First-principles data

| crystal | space group | system | functional | surface energy σ [J/m²] |
|---|---|---|---|---|
| tetragonal AgMg2AlSe4 | I-42m | (1 0 1)-oriented surface | r2SCAN | 0.53 |